Simulation summary

a HfTa₄Si₃(101) slab [I4/mcm, #140] (d_slab = 6.8 Å) was studied in optB88-vdW, where its density of states within about 0.2 eV of the Fermi level equals 0.719 states/eV per atom. In₇P₃As₄ [R3, #146] was studied in DD-r2SCANH, where its computed widest gap near the Fermi level equals 0.945 eV and its computed gap between filled and empty levels equals 0.945 eV. Within HSE06, a (101)-oriented surface of Y₂Ti₂O₅S₂ (YTOS) [I4/mmm, #139] (d_slab = 7.4 Å) is found to have a computed smallest direct gap of 2.406 eV. Experimentally, bulk Y2Ti2O5S2 (I4/mmm) has a band gap of 1.9 eV. Titanium on the vanadium site in HfVF₆ [Fm3̄m, #225] (substitution level 1/4) was studied in r²SCAN, where its computed widest gap near the Fermi level equals 1.192 eV. Within WC, Zr4Ir4FeCoNi2Al4 [I-42m] is found to have a magnetic moment of 0.09 μB/atom. Within HSE06, an AgCuAl₄(112̄0) slab [P3m1, #156] (d_slab = 4.2 Å) is found to have a computed band gap of 0.00 eV. A (100) film of MoIr8 (about 8 Å thick ({110} on the underlying cubic axes), with Co for the outermost Ir) was studied in r²SCAN, where its density of states within about 0.2 eV of the Fermi level equals 1.000 states/eV per atom, its spin polarisation near the Fermi level equals -18.91 % and its largest spin moment on one atom equals 2.132 μB. Within PBEsol, Ca3Mg2Ga4 [C2/m] is found to have a lowest optical phonon at the zone centre (negative if imaginary) of 45.35 cm⁻¹.